Simulation summary

DFT (r2SCAN) predicts that the C interstitial in m-HfO2 (remark: the spin is unsure; a lower state may be missing) has a number of unpaired electrons in the -2 charge state of 0.0.

HSE06 ΔSCF on r2SCAN+rVV10 geometries gives a Cl atom (in CH3AlCl; bonded to Al; accepting an H bond from O) of the adsorbed product of the step O-H* + AlMe2Cl → O-AlMeCl* + CH4 on OH-terminated amorphous Ta2O5 (4.7 OH nm⁻²) (0.79 nm⁻² coverage) (remark: its lab check passed, but had no case like this; one small patch, and a learned potential made the glass; the surface is metastable, as it has a lower form; the product may have lower forms) a Cl 2p3/2 BE (vs. E_vac of the adsorbate-free surface, one-point calibration to experiment) of 203.07 eV.

LAK on r2SCAN geometries gives a Ga atom (bonded to 5 O; 3.84 Å from the defect) at an O vacancy holding one H (charge +1; as H on metal; the missing O was bonded to 2 Ga and 1 Zn; nearest metals Ga at 1.6 Å, Zn at 2.3 Å, Ga at 2.8 Å, Ga at 2.8 Å and Ga at 3.2 Å) in amorphous Ga-Zn oxide (Ga:Zn = 5:1) (remark: such values missed their lab check; a learned potential made the glass) a NQCC C_Q for Ga-71 of -11.2 MHz.

DFT (r2SCAN) predicts that a defect pair of an Al vacancy and a Si-on-Al substitution in AlN (total magnetic moment 1 μB for q = -1 and 0 μB for q = -2, metastable configuration at q = -1) (remark: such barriers missed their lab check, and real ones can be far lower) has a classical barrier for electron capture at charge state -1 (configuration-coordinate diagram) of 1.68 eV, a Marcus activation energy for electron capture by the defect in charge state -1 of 2.34 eV and a Marcus barrier for valence-band hole capture by the -2 charge state of 0.72 eV.

r2SCAN+rVV10//rev-vdW-DF2 predicts that Ir(CO)* dissociation to Ir* + CO* on the Si-terminated (011) surface of IrSi, axes ordered b < a < c, with a precoverage of 15.3 Si per nm² (slab area 1.57 × 10⁻¹⁴ cm² per cell) (remark: the same calculation in rev-vdW-DF2 missed its lab check on clean surfaces' barriers; the surface itself rearranges; the layer rearranges into a lower form than its reference; an adsorbed state may be short-lived; the barrier may be far too high, as the path may not begin at the reactant's lowest pose; the layer is metastable; only an estimate, as no saddle converged) has an activation barrier relative to the adsorbed reactant of 0.57 eV.

rev-vdW-DF2//r2SCAN+rVV10 predicts that the reaction Co* + Ga(CH3)3(g) → [1 Ga in Co's place, with 1 CH3 adsorbed]* + Co(CH3)2(g) at a top Co atom (originally bonded to 5 O) on CoO(100) at zero adsorbate coverage (periodic surface cell, 1.42 nm² in area) (remark: not checked against measurements; its electronic state is in doubt) has a reaction energy of the conversion of 1.32 eV.

LAK on r2SCAN geometries gives an H atom (neighbours In at 1.90 Å (which has 5 O), In at 2.38 Å (5 O); nearest O at 2.44 and 2.46 Å; H at 1.48 Å) at two interstitial H from a split H2 (charge 0; as one H on metal and a hydroxyl; the metals nearest to either H are In at 1.9 Å, In at 2.4 Å, Ga at 2.4 Å, In at 2.5 Å and In at 2.9 Å) in amorphous oxide of In and Ga in the atomic ratio 3:1 (remark: such values missed their lab check, which had only other elements; a learned potential made the glass) a ²H quadrupole coupling constant C_Q of 0.035 MHz and an electric field gradient asymmetry parameter of 0.46.

hybrid DFT (HSE06) gives a defect pair of an O interstitial and a Ge-on-La substitution in hexagonal La2O3 (P-3m1, No. 164) (charge 0, spin 1/2, about C1 symmetry, nucleus: O with 1 O at 2.19 Å and 5 La at 2.49 to 2.88 Å, with the most spin) (remark: this charge is never the stable one) a p contribution to the site's PAW-sphere spin magnetisation of 0.479 electrons.

DFT (r2SCAN) gives Al on Ge's site at the 90° Shockley partial in Ge (Fd-3m) (Burgers vector 1/6⟨112⟩, line along ⟨110⟩, glide plane (111), core structure: glide set, with the single-period reconstruction, one defect per 16.1 Å of line) (remark: this method missed its lab check in Si) a defect–dislocation binding energy at EF = EV + 0.02 eV, positive for attraction of 0.30 eV and a defect–dislocation binding energy at EF = EV + 0.25 eV, positive for attraction of 0.30 eV.

DFT (PBEsol) predicts that the Sr5Sn4O13 member of the Ruddlesden-Popper homologous series (Cmc2_1 (No. 36) without stress, ideal Ruddlesden-Popper axes a ≤ b, one domain, 0 K, cell clamped) (remark: not checked against measurements) has a relative permittivity εr in the b direction from the D–E chord between ±1 MV/cm of 17.2, a b-axis induced polarization at E = 1 MV/cm (stiffer bias polarity) of 1.43 μC cm⁻², a stored energy density at 1 MV/cm along the b axis for the stiffer field polarity of 0.71 J/cm³, a field-induced polarization at 1 MV/cm along b in the softer sense of 1.44 μC cm⁻² and a Wst (1 MV/cm, E ∥ b, softer sense) of 0.72 J/cm³.

DFT (r2SCAN) predicts that an O atom (bonded to 2 In and 2 Ga; 3.91 Å from the defect) at an O vacancy (charge +2; the missing O was bonded to 3 In; nearest metals In at 2.2 Å, In at 2.3 Å, In at 2.5 Å, In at 3.4 Å and In at 3.4 Å) in amorphous oxide of In and Ga in the atomic ratio 2:1 (remark: not checked against measurements; a learned potential made the glass; without the cell's charged background, about 0.2 eV higher per unit of positive charge; with the core hole its sign may differ) has an O 1s BE shift (initial state only) vs. mean O BE of the defect-free film of 0.85 eV and an O 1s BE shift (initial state only, same atom, defective minus pristine) of -0.01 eV.

HSE06 on r2SCAN+rVV10 geometries gives a rutile-based superlattice of TiO2 and GeO2 layered parallel to the (101) plane (3/1 cation-layer stacking, stress-free) (remark: not checked against measurements) an E_form from 0.75 rutile-type TiO2 + 0.25 rutile-type GeO2 of 55.9 meV per formula unit.

ωB97M-V//ωB97X-D3(BJ) gives the gas-phase dissociative electron attachment e⁻ + CrCp(CO)2(NO) → Cr(CO)2(NO)⁻ + Cp (remark: not checked against measurements; the double hybrid and the other functionals disagree; spin-contaminated) a thermochemical threshold Eth(0 K) of 2.79 eV.

TASK predicts that carbon on the silicon site near the SiO2/Si3N4 interface (distance to interface 2 = 1.8 Å, in a-SiO2, nearest neighbors 1 × N, 3 × O) (remark: one site in one model; one charge is only metastable; includes a wider rearrangement of the stack; its depth differs with its charge; the same calculation in HSE06 missed its lab check) has a thermodynamic transition level ε(0/-1) relative to the valence band maximum of amorphous Si3N4 of 5.80 eV.

RPBE//r2SCAN+rVV10 gives the reaction In(N2H4)* + N2H4(g) → In(N2H4)2* at a top In atom (originally bonded to 3 O and 3 F) on F-covered bixbyite In2O3(111) with 3.4 F atoms per nm² (periodic surface cell, 1.78 nm² in area) (remark: not checked against measurements; a state may be metastable) an energy change on ligand uptake of 1.46 eV.

r2SCAN+rVV10 predicts that the reaction O-H* + SiH3(NiPr2) → O-SiH3* + HNiPr2 (first ligand exchange) on hydroxylated monoclinic ZrO2(-111) with 2.3 terminal OH, 2.3 bridging OH and 2.3 H2O per nm² (slab model with a 1.33 nm² lateral cell) (remark: other bonds change too) has a zero-point vibrational energy (ZPVE) correction to the barrier height, measured from the adsorbed state of -0.09 eV, a zero-point correction to ETS, with the separated reactants as the zero of energy of -0.04 eV, a change in zero-point energy on adsorption, before reaction of 0.06 eV and a change in zero-point energy from the separated reactants to the separated products of 0.05 eV.

PBE0-D3(BJ)/SMD//B3LYP-D4 with no outer waters predicts that the aqueous conversion of [Co(CH2N5)(CH3N5)(OH)(H2O)3]⁺ (octahedral, singlet, ligand bound by 2 ring N, protonated at ring N) to [Co(CH2N5)2(H2O)4]⁺ (octahedral, singlet, ligand bound by 2 ring N) (balanced by liquid water; ligand, in any protonation state: 5-aminotetrazolate) (remark: not checked against measurements) has a change in standard Gibbs free energy at 25 °C of 22.3 kJ/mol.

optB88-vdW on rev-vdW-DF2 geometries predicts that an ordered monolayer of the thiol C6H6S (R-SH → RS* + H*, R = phenyl, H* on a surface anion) on clean rutile GeO2(110) (Γ = 4.2 molecules nm⁻², 3/cell) (remark: this kind of calculation missed its lab check; sensitive to the slab's thickness; such changes were mostly too negative; not every molecule is bonded to the surface; protons moved, so the layer isn't quite the equation's product) has a coating-induced work function change Δφ from the vacuum level shift under flat-band conditions of -1.50 eV.

r2SCAN+rVV10 gives Mg-Si codoped zincblende Al0.67Sc0.33N with 8.33% and 8.33% of the cations replaced, respectively (zero stress, one Al24Sc16Si4Mg4N48 special quasirandom structure (SQS)) an effective coordination of Al atoms of 4.0, a mean bond length around Al of 1.909 Å, an effective coordination of Sc atoms of 3.9, a mean bond length around Sc of 2.069 Å, an effective coordination of Mg atoms of 4.0 and a mean bond length around Mg of 2.071 Å.

DFT (r2SCAN) gives layered hexagonal (held flat) AlN with Be on 18.8% of the cation sites and compensating vacancies on 6.25% of the N sites (stress-free, one quasi-random Al39Be9N45 cell) (remark: not checked against measurements) an a-axis lattice parameter of 3.270 Å and a cell parameter c of 4.083 Å.

PBEsol ΔSCF on r2SCAN+rVV10 geometries predicts that a C atom (in C5H7O2; bonded to 2 O and 2 C) of reacted acetylacetone (enol) (split into C5H7O2 (on C) and H (on C)) on bare diamond(100), with symmetric dimers (2×1) (coverage 0.99 per nm²) (remark: other products may be lower) has a C 1s BE (vs. E_vac of the adsorbate-free surface, one-point calibration to experiment) of 293.17 eV and a XPS chemical shift of C 1s from the substrate component of 2.11 eV.

hybrid DFT (HSE06) gives an O atom (bonded to 1 H at 0.96 Å and 3 Ga at 1.95 to 2.22 Å; bonded to the added H; 3.2 Å into the β-Ga2O3 from the interface) at interstitial H (charge +1; 4.0 Å into the β-Ga2O3 from the interface) in a stack of amorphous Al2O3 on β-Ga2O3(-201) (remark: one small model of the interface; the glass has partly ordered) a ground-state O partial charge from intrinsic atomic orbitals of -0.66 e.

r2SCAN ΔSCF on r2SCAN+rVV10 geometries gives an N atom (in a molecule with no bond to the surface; bonded to 2 C and Ta; N-C 1.44 to 1.45 Å, N-Ta 2.04 Å; one of 4 alike) of intact adsorbed Ta(NMe2)5 on silicon (100) surface in the 2×1 reconstruction with one hydrogen atom bonded to each dimer atom (0.85 nm⁻² coverage) (remark: its lab check passed, but had no case like this) a N 1s BE (vs. E_vac of the adsorbate-free surface, one-point calibration to experiment) of 401.94 eV.

HSE06 on r2SCAN geometries gives In_Si at the C-core 90° Shockley partial in the basal plane of CSi (P6_3mc, No. 186) (4H polytype, Burgers vector 1/3⟨1-100⟩, line along ⟨11-20⟩, glide plane (0001), core structure: glide set, with the single-period reconstruction, one defect per 12.3 Å of line) (remark: the same calculation in r2SCAN missed its lab check in Si) a dislocation binding energy of the defect with charge -1, positive if attractive of 1.10 eV and a dislocation binding energy of the defect with charge 0, positive if attractive of 1.45 eV.